First-principles data

compound & symmetry & case & functional & remark & result \\
\hline
aqueous cleavage of the Ge-Si bond of GeH-Si at a corner of a ten-atom cage cut from silicon and capped with H, as on a (111) face, with Si elsewhere (a cluster model of SiGe) by HF & - & with 3 extra water molecules treated explicitly, 1 mol L⁻¹ etchant, direct pathway involving no adduct & ωB97M-V/SMD//B3LYP-D4 & this method missed its lab check; the change with temperature is unreliable; ωB97M-V's barriers for Ge and SiGe are far above those from measured etch rates & Δ‡G at 80 °C (greatest increase from the reactants or any preceding local minimum) 193.0 kJ/mol; decadic logarithm of the Eyring–Polanyi rate per bond in s⁻¹ at 80 °C with etchant at 1 mol dm⁻³ -15.7 \\
AlClF2 adsorbed on Al-terminated γ-TiAl(110) & - & - & r²SCAN+rVV10//rev-vdW-DF2 & the same calculation in rev-vdW-DF2 missed its lab check; the slab's lower magnetic state isn't used & adsorption energy E_ads (negative = bound) -2.47 eV; energy of formation from Al(s), HCl(g), HF(g) and H2(g) -6.05 eV \\
hydrogen-terminated Si(111) surface with one H atom bonded to each topmost Si & - & reaction Si-H* + SiCl4 → Si-SiCl3* + HCl (ligand exchange on a hydrogen-ended surface), computational cell spanning 1.15 nm^2 & transition-state theory on HSE06-D3(BJ)//r²SCAN+rVV10 with a CCSD(T) cluster correction & not checked against measurements & common logarithm of the rate coefficient in s⁻¹ for reaction from the adsorbed state at T = 300 °C -12.5; common logarithm of the rate coefficient in s⁻¹ for reaction from the adsorbed state at T = 400 °C -8.7 \\
polar orthorhombic (Pca21) HfO2 & - & (011) orientation, -1% biaxial strain, uniform P reversal, polar ↔ spacer layer exchange & PBEsol & the same calculation in r2SCAN+rVV10 missed its lab check; real films switch at far lower fields & intrinsic coercive field from the maximum slope of the switching path, forward 18.8 MV/cm; Ec,int from the path's maximum slope, backward direction 18.7 MV/cm \\
InGaZnO4 (amorphous, low density, 5.24 g/cm³) & - & Ga atom (bonded to 4 O; 2.75 Å from the defect) at an O vacancy (charge 0; the missing O was bonded to 2 Ga and 1 Zn; nearest metals Zn at 1.4 Å, Ga at 1.7 Å, Ga at 2.8 Å, Ga at 3.6 Å and In at 3.7 Å) & r²SCAN & not checked against measurements; a learned potential made the glass; with the core hole its sign may differ & initial-state Ga 1s core-level binding energy shift relative to the Ga average in the defect-free film 0.36 eV; ΔEB(Ga 1s, initial state) with respect to the same site in the defect-free cell 0.23 eV \\
[Hf(HO2)(O2)(OH)3(H2O)]2− in water & - & pentagonal bipyramidal, singlet, ligand bound by 3 O, protonated at O; ligand, in any protonation state: peroxide & B3LYP-D4/C-PCM with 12 explicit outer waters & - & dav(Hf–O_ligand) 2.136 Å; average hafnium–hydroxide bond distance 2.118 Å; average Hf–Ow bond distance 2.366 Å; number of H-bonds donated by the solute to the outer waters 4; total number of HBs accepted from the outer solvating waters 11 \\
decomposition of surface-bound CH3C(CH2)CH3 to surface-bound CH3CCH3 and CH2 on silicon-terminated tetragonal WSi2(112) & - & - & r²SCAN+rVV10//rev-vdW-DF2 & not checked against measurements; the surface itself rearranges & energy of reaction with all species adsorbed separately 0.27 eV \\
magnesium- and vanadium-codoped wurtzite AlN, with 4.17% and 2.08% of cation sites occupied, respectively & - & zero stress, single Al45Mg2VN48 SQS, lowest-energy unconstrained switching path found, 48 f.u. reversed & HSE06 on r²SCAN+rVV10 geometries & not checked against measurements & polarization switching barrier 84.8 meV per formula unit \\
amorphous multicomponent oxide with In, Ga and Zn cations in a mole ratio of 4:2:3 & - & O atom (neighbours Zn at 2.09 Å (which has 3 O), In at 2.12 Å (5 O), In at 2.15 Å (6 O), In at 2.20 Å (6 O); 2.58 Å from the defect) at an O vacancy holding one H (charge +1; as H on metal; the missing O was bonded to 1 In, 1 Ga and 2 Zn; nearest metals Zn at 1.8 Å, Zn at 2.1 Å, In at 2.5 Å, Ga at 2.9 Å and Zn at 3.4 Å) & HSE06 on r²SCAN geometries & such values missed their lab check; a learned potential made the glass & oxygen-17 quadrupolar coupling C_Q 2.16 MHz; η (EFG) 0.57 \\
elementary step Rh(CH2CHCHCH2)* + * → Rh(CH2CHCCH2)* + H* on Rh(111) & - & - & optB88-vdW//rev-vdW-DF2 & the same calculation in rev-vdW-DF2 missed its lab check & forward barrier Ea,fwd, referenced to the adsorbed reactant 0.69 eV \\
vacancy on the bcc Mo(111) surface & - & ideal, unreconstructed surface & r²SCAN & not checked against measurements; this ideal face wouldn't be stable in equilibrium & Vineyard prefactor 54 THz; magnitude of the imaginary frequency at the saddle point 1.4 THz \\
AlMe2F adsorbed on hydroxylated α-Al2O3(0001), with 15.3 bridging OH per nm² & - & coverage 0.73 per nm², intact & rev-vdW-DF2//r²SCAN+rVV10 & not checked against measurements; counts from the monomer, though the vapour can be largely dimers & adsorption energy (negative if bound) -1.80 eV \\
the reaction Ru(Me-amd)* → Ru(CH3NC(CH3)NCH2)* + H* on Ru(10-11) & - & Me-amd: N,N'-dimethylacetamidinate & rev-vdW-DF2 & this method puts whole depositions too far uphill & energy of reaction with all species adsorbed separately -0.33 eV \\
otherwise hydrogen-terminated Si(001) 2x1 surface with rebonded SB-type steps & - & reaction Cl* + H* → HCl(g) (recombinative desorption) at two neighbouring rebonded atoms at a step's foot (Ge-Cl and Ge-H), 4.73 nm² simulation cell & rev-vdW-DF2//r²SCAN+rVV10 & not checked against measurements & energy of reaction to the separated products 2.23 eV \\
amorphous TiO2 with 4.1 OH per nm² & - & reaction O-[C5H13O2Si]* + MoO2Cl2 → O-MoOCl2(O[C5H13O2Si])* at a full inhibitor layer of trimethoxy(propyl)silane (bound by Si(nPr)(OMe)3 + H* → SiC5H13O2* + CH4O; 2.0 per nm²), 1.46 nm² cell, gas at 10 Pa & transition-state theory on r²SCAN+rVV10 & not checked against measurements; an unconfirmed saddle; one patch of a glass that a learned potential made; with estimated vibrations & log10 of the attempt frequency for reaction from the adsorbed state in s⁻¹ at 400 °C 13.2; log10 of the forward rate constant from the adsorbed state (s⁻¹) at 400 °C -1.3 \\
an adlayer of NH2 on Pt(111) & - & 1.29 nm² cell & RPBE//rev-vdW-DF2 & a forced packing, past saturation; the thin slab's top layer has slid & adsorbate formation energy averaged over the layer, 14.8 nm⁻², with chemical potentials set by NH3(g) and H2(g) 1.90 eV \\
short-circuited CoSi2/o-Hf0.5Zr0.5O2/CoSi2 heterostructure (polar Pca2_1 phase, Si-terminated electrodes, all layers (001)-oriented) & - & 4 cation planes thick, ordered alloy, fluorite-type CoSi2 strained to fit the film, abrupt single-domain model, polarization counted from cubic fluorite, planes counted from the interface that the polarization points away from & r²SCAN+rVV10 & not checked against measurements; the electrode is strained by up to 5.1% & out-of-plane polar displacement of cations relative to anions in cation layer 2 0.29 Å; out-of-plane polar displacement of cations relative to anions in cation layer 3 0.28 Å \\
α-cristobalite SiO2(101) with 4.9 single silanols per nm² & - & O atom (in C2H8AlHfO3; bonded to H and Hf; accepting an H bond from O) of the adsorbed product of the step Hf-O-H* + AlMe3 → Hf-O-AlMe2* + CH4 (earlier: HfCl4 binds at O-H and loses Cl as HCl, then H2O replaces the grafted group's Cl with OH, releasing HCl (three times)), coverage 0.61 per nm² & PBEsol ΔSCF on r²SCAN+rVV10 geometries & its lab check passed, but had no case like this; the product may have lower forms & EB(O 1s) (adsorbate-free surface E_vac = 0, calibrated to one experimental line) 537.95 eV; O 1s relative binding energy (substrate line set to zero) 0.01 eV \\
RuCp2 adsorbed on bare rutile SnO2(110) & - & molecular adsorbate, areal density 0.78 nm⁻² & ωB97M-V//r²SCAN+rVV10 & not checked against measurements; depends on the slab's thickness & adsorption energy (negative if bound) -1.30 eV \\
In2O3 (amorphous) & - & In atom (bonded to 6 O at 2.08 to 2.51 Å), pristine structure from quench run 2 & HSE06 on r²SCAN geometries & such values missed their lab check, which had only other elements; a learned potential made the glass & ¹¹⁵In C_Q 229 MHz \\
gas-phase reaction Al(CH3CH(CH3)O)Cl2 → Al(CH3CH(CH2)O)Cl + HCl & - & - & ωB97M-V//PBE0-D3(BJ) & not checked against measurements & molar reaction enthalpy at 298 K 243.2 kJ/mol \\
amorphous multicomponent oxide with In, Ga and Zn cations in a mole ratio of 2:1:2 & - & O atom (neighbours Ga at 1.91 Å (which has 5 O), In at 2.04 Å (5 O), In at 2.19 Å (6 O); 3.23 Å from the defect) at an O vacancy holding one H (charge -1; as H on metal; the missing O was bonded to 3 In; nearest metals In at 2.1 Å, In at 2.1 Å, In at 2.2 Å, Ga at 3.3 Å and In at 3.3 Å) & LAK on r²SCAN geometries & such values missed their lab check; a learned potential made the glass; metals trap two of the electrons, and in HSE06 such forms are almost never as stable as charge +1 & oxygen-17 quadrupolar coupling C_Q 4.46 MHz; η (EFG) 0.84 \\
Lu7Te & Cmcm & crystal structure from r²SCAN, cell edges a, b, c in order of increasing length & r²SCAN & a lower, magnetic state may exist & average Fermi velocity 2.36 ×10⁵ m/s \\
amorphous multicomponent oxide with In, Ga and Zn cations in a mole ratio of 3:1:2 & - & Zn atom (bonded to 4 O at 1.98 to 2.01 Å), pristine structure from quench run 2 & r²SCAN with semicore states & such values missed their lab check; a learned potential made the glass & C_Q (e²qQ/h) of ⁶⁷Zn -16.9 MHz \\